DFT results

| Formula | Space group | Case | Functional | Remark | Result |
|---|---|---|---|---|---|
| Mn-for-Ni substitution at the NiAl(110)‖bilayer-graphene coincidence interface | - | 1.04 nm² per solute atom, 9:20 coincidence of surface unit cells, 30° in-plane rotation, strain in graphene of 0.8% and -1.2% | r2SCAN+rVV10 | the same calculation in r2SCAN missed its lab check; an idealized interface, with no sites tried inside the graphene | Rice-Wang change in cleavage work per impurity atom (negative when embrittling), impurity left on the NiAl side of the cleaved interface 0.01 eV; change in Griffith work of interfacial separation due to the solute, per unit area, solute on the NiAl free surface after cleavage 0.00 J m-2 |
| HfO2 | Pca21 | N on O's site next to Ti on Hf's site, charge +1, at a 3-fold site of O, C1 symmetry, local vibrational mode: the only one, mainly a stretch of O-N | RPBE at r2SCAN's lattice | its lab check passed, but had no case like this; may lie within the host's longitudinal optical band | harmonic frequency 803 1/cm |